Computed values

According to harmonic transition-state theory on optB88-vdW//rev-vdW-DF2, the reaction Rh(EtCp)(chd)* → Rh(EtCp)* + chd* on Rh(211) (chd: 1,3-cyclohexadiene) (remark: the same calculation in rev-vdW-DF2 missed its lab check on barriers; an adsorbate's ring lies on the surface, and has nearly left its metal; DFT didn't follow the whole path) has a 200 °C forward rate constant, log10(k/s⁻¹) of 13.0, a 300 °C forward rate constant, log10(k/s⁻¹) of 13.1, a 400 °C forward rate constant, log10(k/s⁻¹) of 13.1 and a 300 °C reverse rate constant per site at unit coverages, log10(k/s⁻¹) of -2.4. According to harmonic transition-state theory on r2SCAN+rVV10//rev-vdW-DF2, the reaction Ir(MeCp)(cod)* → Ir(MeCp)* + cod* on Ir(211) precovered with 7.7 O per nm² (1.82 nm² cell, cod: 1,5-cyclooctadiene) (remark: the same calculation in rev-vdW-DF2 missed its lab check on clean surfaces' barriers; an adsorbed state may be short-lived; DFT didn't follow the whole path; may be too fast, as any rise to the separated fragments isn't counted) has a 200 °C forward rate constant, log10(k/s⁻¹) of 1.0, a 300 °C forward rate constant, log10(k/s⁻¹) of 3.2 and a 400 °C forward rate constant, log10(k/s⁻¹) of 4.7. According to harmonic transition-state theory on optB88-vdW//rev-vdW-DF2, the reaction CH3CH2I* → CH3CHI* + H* on Ru(0001) precovered with 9.8 CO per nm² (1.02 nm² cell) (remark: the same calculation in rev-vdW-DF2 missed its lab check on clean surfaces' barriers; further bonds break past the saddle) has a 200 °C forward rate constant, log10(k/s⁻¹) of -0.6, a 300 °C forward rate constant, log10(k/s⁻¹) of 1.6 and a 400 °C forward rate constant, log10(k/s⁻¹) of 3.1. According to harmonic transition-state theory on RPBE//rev-vdW-DF2, the TaSi$_2$(10-12) surface reaction Ta(CH$_3$)$_3$Cl$_2$* → Ta(CH$_2$)(CH$_3$)$_2$Cl$_2$* + H* (Si-terminated slab, 11.8 at./nm² of preadsorbed Si) (supercell area of 1.53 nm²) (remark: the surface itself rearranges; only an estimate, as no saddle converged; may be too fast, as any rise to the separated fragments isn't counted; the reactant is unbound in this method, so this means little) has a 200 °C forward rate constant, log10(k/s⁻¹) of -5.1, a 300 °C forward rate constant, log10(k/s⁻¹) of -2.2 and a 400 °C forward rate constant, log10(k/s⁻¹) of -0.2. According to harmonic transition-state theory on optB88-vdW//rev-vdW-DF2, the reaction Al(C2H5)2(dmap)* → Al(C2H5)2* + dmap* on Al/Cu-terminated θ-CuAl2(101) (dmap: 1-dimethylamino-2-propoxide) (remark: the same calculation in rev-vdW-DF2 missed its lab check on barriers) has a 200 °C forward rate constant, log10(k/s⁻¹) of 5.1, a 300 °C forward rate constant, log10(k/s⁻¹) of 6.4, a 400 °C forward rate constant, log10(k/s⁻¹) of 7.3, a 300 °C reverse rate constant per site at unit coverages, log10(k/s⁻¹) of 6.8 and a log10 of the reactive sticking probability at 300 °C of 0.0. According to harmonic transition-state theory on r2SCAN+rVV10//rev-vdW-DF2, the reaction Hf(NH)F* + H* → Hf(NH)* + HF* on Hf/N-terminated HfN(100) (remark: the same calculation in rev-vdW-DF2 missed its lab check on barriers; freeing the products takes more than this barrier; the path's real top is probably higher; a lower minimum lies just before the saddle; only an estimate, as no saddle converged; a reactant or product has no intact minimum) has a log10 of the forward rate constant in site⁻¹ s⁻¹ at 200 °C and unit coverages of -20.9, a log10 of the forward rate constant in site⁻¹ s⁻¹ at 300 °C and unit coverages of -14.9 and a log10 of the forward rate constant in site⁻¹ s⁻¹ at 400 °C and unit coverages of -10.7. According to harmonic transition-state theory on RPBE//rev-vdW-DF2, SiCl$_4$* dissociation into SiCl$_3$* and Cl* on Si-terminated Mo$_3$Si(110) with 5.9 preadsorbed I atoms per nm² (supercell area of 1.35 nm²) (remark: the layer rearranges into a higher form than its reference, and a lower one may exist; DFT didn't follow the whole path; may be too fast, as any rise to the separated fragments isn't counted; the reactant is unbound in this method, so this means little) has a 200 °C forward rate constant, log10(k/s⁻¹) of -31.6, a 300 °C forward rate constant, log10(k/s⁻¹) of -24.1 and a 400 °C forward rate constant, log10(k/s⁻¹) of -18.8. At the harmonic transition-state theory on rev-vdW-DF2 level, SiHCl$_3$* → SiHCl$_2$* + Cl* on Co/Si-terminated CoSi(100) with 1.9 (Cp) per nm² already adsorbed (supercell area of 1.56 nm²) (remark: this method missed its lab check on clean surfaces' barriers; DFT didn't follow the whole path) shows a 200 °C forward rate constant, log10(k/s⁻¹) of 9.4, a 300 °C forward rate constant, log10(k/s⁻¹) of 9.9, a 400 °C forward rate constant, log10(k/s⁻¹) of 10.3 and a 300 °C reverse rate constant per site at unit coverages, log10(k/s⁻¹) of -1.8. According to harmonic transition-state theory on RPBE//rev-vdW-DF2, the bond scission step IrF$_6$* → IrF$_5$* + F* on the Al/Ir-terminated (110) facet of IrAl at an initial coverage of 7.8 H* per nm² (supercell area of 1.02 nm²) (remark: the layer rearranges into a higher form than its reference, and a lower one may exist; an adsorbed state may be short-lived; may be too fast, as any rise to the separated fragments isn't counted) has a 200 °C forward rate constant, log10(k/s⁻¹) of 12.4, a 300 °C forward rate constant, log10(k/s⁻¹) of 12.4 and a 400 °C forward rate constant, log10(k/s⁻¹) of 12.4. At the harmonic transition-state theory on rev-vdW-DF2 level, the reaction SiH3Cl* → SiH3* + Cl* on Si-terminated C54-TiSi2(111) precovered with 3.9 (Cp) per nm² (1.82 nm² cell) (remark: this method missed its lab check on clean surfaces' barriers; the layer has a lower arrangement that the search missed; the surface itself rearranges; DFT didn't follow the whole path) shows a 200 °C forward rate constant, log10(k/s⁻¹) of -0.4, a 300 °C forward rate constant, log10(k/s⁻¹) of 1.6, a 400 °C forward rate constant, log10(k/s⁻¹) of 3.0 and a log10(reaction probability per collision from the gas) at 300 °C, site blocking by the layer ignored of -10.7. At the harmonic transition-state theory on r2SCAN+rVV10//rev-vdW-DF2 level, the reaction PH3* → PH2* + H* on Al-terminated Ni2Al3(10-11) (remark: the same calculation in rev-vdW-DF2 missed its lab check on barriers) shows a 200 °C forward rate constant, log10(k/s⁻¹) of 8.9, a 300 °C forward rate constant, log10(k/s⁻¹) of 9.4, a 400 °C forward rate constant, log10(k/s⁻¹) of 9.9, a 300 °C reverse rate constant per site at unit coverages, log10(k/s⁻¹) of -1.2 and a log10 of the reactive sticking probability at 300 °C of -0.1. At the harmonic transition-state theory on r2SCAN+rVV10//rev-vdW-DF2 level, cyclo[CH(CH$_3$)CH$_2$CH$_2$CH$_2$CH$_2$]* dissociation to cyclo[C(CH$_3$)CH$_2$CH$_2$CH$_2$CH$_2$]* + H* over the Sc/Si-terminated (010) surface of ScSi (indexed with c < a < b) (remark: the same calculation in rev-vdW-DF2 missed its lab check on barriers) shows a 200 °C forward rate constant, log10(k/s⁻¹) of 1.9, a 300 °C forward rate constant, log10(k/s⁻¹) of 3.8, a 400 °C forward rate constant, log10(k/s⁻¹) of 5.1, a 300 °C reverse rate constant per site at unit coverages, log10(k/s⁻¹) of 3.2 and a log10 of the reactive sticking probability at 300 °C of -7.5. According to harmonic transition-state theory on rev-vdW-DF2, the reaction Al(CH$_3$)$_2$ClI* + Cu* → Al(CH$_3$)ClI* + Cu(CH$_3$)* on Al/Cu-terminated η2-CuAl(001) (axes b < c < a) (remark: this method missed its lab check on barriers) has a log10 of the forward rate constant in site⁻¹ s⁻¹ at 200 °C and unit coverages of 0.3, a log10 of the forward rate constant in site⁻¹ s⁻¹ at 300 °C and unit coverages of 2.4, a log10 of the forward rate constant in site⁻¹ s⁻¹ at 400 °C and unit coverages of 3.8 and a 300 °C reverse rate constant per site at unit coverages, log10(k/s⁻¹) of -2.8. At the harmonic transition-state theory on optB88-vdW//rev-vdW-DF2 level, the reaction Ni(iPr-dad)2* → Ni(iPr-dad)* + iPr-dad* on Al/Ni-terminated NiAl(110) precovered with 7.3 CH3 per nm² (1.64 nm² cell, iPr-dad: 1,4-diisopropyl-1,4-diazabutadiene) (remark: the same calculation in rev-vdW-DF2 missed its lab check on clean surfaces' barriers; may be too fast, as any rise to the separated fragments isn't counted) shows a 200 °C forward rate constant, log10(k/s⁻¹) of -7.4, a 300 °C forward rate constant, log10(k/s⁻¹) of -3.8, a 400 °C forward rate constant, log10(k/s⁻¹) of -1.3 and a log10(reaction probability per collision from the gas) at 300 °C, site blocking by the layer ignored of -13.6. According to harmonic transition-state theory on rev-vdW-DF2, the elementary step RuH(PF$_3$)* → RuH* + PF$_3$* on RuAl(110) with mixed Al/Ru termination (remark: this method missed its lab check on barriers; a ligand is bound by another atom than usual; the saddle has no imaginary mode on a rigid slab) has a 200 °C forward rate constant, log10(k/s⁻¹) of 11.6, a 300 °C forward rate constant, log10(k/s⁻¹) of 11.8 and a 400 °C forward rate constant, log10(k/s⁻¹) of 11.9. At the harmonic transition-state theory on optB88-vdW//rev-vdW-DF2 level, cleavage of Si$_3$H$_8$* into SiH$_3$SiHSiH$_3$* and H* on NiSi(111) with Ni/Si termination and 1.9 preadsorbed EtCp per nm² (supercell area of 1.54 nm²) (remark: the same calculation in rev-vdW-DF2 missed its lab check on clean surfaces' barriers) shows a 200 °C forward rate constant, log10(k/s⁻¹) of 12.4, a 300 °C forward rate constant, log10(k/s⁻¹) of 12.4, a 400 °C forward rate constant, log10(k/s⁻¹) of 12.4, a 300 °C reverse rate constant per site at unit coverages, log10(k/s⁻¹) of -0.4 and a log10(reaction probability per collision from the gas) at 300 °C, site blocking by the layer ignored of -0.1. At the harmonic transition-state theory on optB88-vdW//rev-vdW-DF2 level, the reaction SiH2Cl2* → SiH2Cl* + Cl* on Si-terminated IrSi(011) (axes b < a < c) precovered with 2.5 CH2CHCH2 per nm² (supercell area of 1.57 nm²) (remark: the same calculation in rev-vdW-DF2 missed its lab check on clean surfaces' barriers; DFT didn't follow the whole path) shows a 200 °C forward rate constant, log10(k/s⁻¹) of 5.8, a 300 °C forward rate constant, log10(k/s⁻¹) of 6.7, a 400 °C forward rate constant, log10(k/s⁻¹) of 7.4, a 300 °C reverse rate constant per site at unit coverages, log10(k/s⁻¹) of -5.6 and a log10(reaction probability per collision from the gas) at 300 °C, site blocking by the layer ignored of -5.1. At the harmonic transition-state theory on rev-vdW-DF2 level, the reaction Mo((CH3)3CN)2Cl2* + Si* → Mo((CH3)3CN)2Cl* + SiCl* on Mo(110) precovered with 11.4 Si per nm² (supercell area of 1.75 nm²) (remark: this method missed its lab check on clean surfaces' barriers; the surface itself rearranges; an adsorbed state may be short-lived; may be too fast, as any rise to the separated fragments isn't counted) shows a log10 of the forward rate constant in site⁻¹ s⁻¹ at 200 °C and unit coverages of 7.4, a log10 of the forward rate constant in site⁻¹ s⁻¹ at 300 °C and unit coverages of 8.3 and a log10 of the forward rate constant in site⁻¹ s⁻¹ at 400 °C and unit coverages of 9.0. At the harmonic transition-state theory on RPBE//rev-vdW-DF2 level, AlBrI$_3$(ads) → AlI$_3$(ads) + Br(ads) on Al-terminated D023-ZrAl$_3$(110) (remark: only an estimate, as no saddle converged; further bonds break past the saddle) shows a 200 °C forward rate constant, log10(k/s⁻¹) of 5.4, a 300 °C forward rate constant, log10(k/s⁻¹) of 6.7, a 400 °C forward rate constant, log10(k/s⁻¹) of 7.5 and a 300 °C reverse rate constant per site at unit coverages, log10(k/s⁻¹) of -2.5. According to harmonic transition-state theory on optB88-vdW//rev-vdW-DF2, the elementary step cyclo[C(CH$_3$)(SiI$_2$)CHCHCHCH]* → cyclo[C(CH$_3$)(SiI)CHCHCHCH]* + I* on Si-terminated HfSi (210), axes b < c < a (remark: the same calculation in rev-vdW-DF2 missed its lab check on barriers) has a 200 °C forward rate constant, log10(k/s⁻¹) of 13.0, a 300 °C forward rate constant, log10(k/s⁻¹) of 13.1, a 400 °C forward rate constant, log10(k/s⁻¹) of 13.1 and a 300 °C reverse rate constant per site at unit coverages, log10(k/s⁻¹) of 9.9. At the harmonic transition-state theory on RPBE//rev-vdW-DF2 level, the reaction NiCp(NO)* → Ni(NO)* + (Cp)* on Si-terminated NiSi2(111) precovered with 15.6 Ni per nm² (1.15 nm² cell) (remark: the surface itself rearranges; may be too fast, as any rise to the separated fragments isn't counted) shows a 200 °C forward rate constant, log10(k/s⁻¹) of 5.1, a 300 °C forward rate constant, log10(k/s⁻¹) of 6.4, a 400 °C forward rate constant, log10(k/s⁻¹) of 7.3 and a log10 of the reactive sticking probability at 300 °C of -3.2. At the harmonic transition-state theory on rev-vdW-DF2 level, the splitting of surface-bound SiHCl$_3$ into adsorbed SiHCl$_2$ and one chlorine adatom on the silicon-terminated (112) face of tetragonal MoSi$_2$ precovered with 14.5 fluorine atoms per square nanometer (supercell area of 1.24 nm²) (remark: this method missed its lab check on clean surfaces' barriers; the surface itself rearranges; the layer has a lower arrangement that the search missed; the layer rearranges into a higher form than its reference, and a lower one may exist; may include a further rebuilding of the surface) shows a 200 °C forward rate constant, log10(k/s⁻¹) of -21.9, a 300 °C forward rate constant, log10(k/s⁻¹) of -16.0 and a 400 °C forward rate constant, log10(k/s⁻¹) of -11.8. According to harmonic transition-state theory on r2SCAN+rVV10//rev-vdW-DF2, the reaction CO* → C* + O* on Al-terminated γ-TiAl(110) precovered with 17.5 Al per nm² (supercell area of 1.37 nm²) (remark: the same calculation in rev-vdW-DF2 missed its lab check on clean surfaces' barriers; the slab's lower magnetic state isn't used) has a 200 °C forward rate constant, log10(k/s⁻¹) of 12.2, a 300 °C forward rate constant, log10(k/s⁻¹) of 12.3, a 400 °C forward rate constant, log10(k/s⁻¹) of 12.4, a 300 °C reverse rate constant per site at unit coverages, log10(k/s⁻¹) of -3.5 and a log10 of the reactive sticking probability at 300 °C of 0.0. At the harmonic transition-state theory on optB88-vdW//rev-vdW-DF2 level, the reaction AlH$_2$(dmap)* → AlH$_2$* + dmap* on Ni(111) (dmap: 1-dimethylamino-2-propoxide) (remark: the same calculation in rev-vdW-DF2 missed its lab check on barriers; only an estimate, as no saddle converged; a reactant or product has no intact minimum; further bonds break past the saddle) shows a 200 °C forward rate constant, log10(k/s⁻¹) of -4.5, a 300 °C forward rate constant, log10(k/s⁻¹) of -1.5, a 400 °C forward rate constant, log10(k/s⁻¹) of 0.6 and a log10 of the reactive sticking probability at 300 °C of 0.0. At the harmonic transition-state theory on RPBE//rev-vdW-DF2 level, the reaction SiCl2* → SiCl* + Cl* on Co/Si-terminated CoSi2(110) shows a 200 °C forward rate constant, log10(k/s⁻¹) of 9.2, a 300 °C forward rate constant, log10(k/s⁻¹) of 9.8, a 400 °C forward rate constant, log10(k/s⁻¹) of 10.3, a 300 °C reverse rate constant per site at unit coverages, log10(k/s⁻¹) of 5.8 and a log10 of the reactive sticking probability at 300 °C of 0.0. According to harmonic transition-state theory on r2SCAN+rVV10//rev-vdW-DF2, cyclo[C(CH$_3$)(O)CHCHCHCH]* → (MeCp)* + O* on the Pt(111) surface (remark: the same calculation in rev-vdW-DF2 missed its lab check on barriers) has a 200 °C forward rate constant, log10(k/s⁻¹) of 3.8, a 300 °C forward rate constant, log10(k/s⁻¹) of 5.5, a 400 °C forward rate constant, log10(k/s⁻¹) of 6.6 and a 300 °C reverse rate constant per site at unit coverages, log10(k/s⁻¹) of 2.1. At the harmonic transition-state theory on RPBE//rev-vdW-DF2 level, the reaction AlH3(N(CH3)3)* → AlH2(N(CH3)3)* + H* on Al-terminated Al3Ta(110) precovered with 7.2 Br per nm² (supercell area of 1.4 nm²) (remark: the surface itself rearranges; the layer has a lower arrangement that the search missed; may include a further rebuilding of the surface; may be too fast, as any rise to the separated fragments isn't counted; the reactant is unbound in this method, so this means little) shows a 200 °C forward rate constant, log10(k/s⁻¹) of 0.3, a 300 °C forward rate constant, log10(k/s⁻¹) of 2.2 and a 400 °C forward rate constant, log10(k/s⁻¹) of 3.5. According to harmonic transition-state theory on RPBE//rev-vdW-DF2, SiCl$_2$OH* → SiCl$_2$* + OH* on Si-terminated Mo$_5$Si$_3$(110) has a 200 °C forward rate constant, log10(k/s⁻¹) of 8.6, a 300 °C forward rate constant, log10(k/s⁻¹) of 9.4, a 400 °C forward rate constant, log10(k/s⁻¹) of 10.0 and a 300 °C reverse rate constant per site at unit coverages, log10(k/s⁻¹) of 9.2.